Calculated properties

- LaMgGe₂ (space group I4₁/amd, #141): r²SCAN plasma energy 3.03 eV, vF,rms 5.91 ×10⁵ m/s, ρλ 33.6 ×10⁻¹⁶ Ω m², minimum plasma energy ħω_p 2.06 eV, highest plasma frequency ωp in any direction 3.41 eV, resistivity × MFP along the best axis 27.5 ×10⁻¹⁶ Ω m²
- K₂UCl₈ (space group C2/m, #12): r²SCAN+rVV10 heat of formation -1.91 eV/atom
- ZrNiAg (space group P4/nmm, #129): r²SCAN Zr 4d orbital occupancy per atom 3.2, barycentre of the filled part of the Zr 4d band referenced to the Fermi energy -2.45 eV, Ni 3d orbital occupancy per atom 8.8, barycentre of the filled part of the Ni 3d band referenced to the Fermi energy -2.08 eV, Ag 4d orbital occupancy per atom 9.7, barycentre of the filled part of the Ag 4d band referenced to the Fermi energy -5.41 eV
- CoZnAs (space group P4/nmm, #129): r²SCAN average QTAIM atomic volume of Co 11.1 Å³, average QTAIM atomic volume of Zn 12.4 Å³, average QTAIM atomic volume of As 18.9 Å³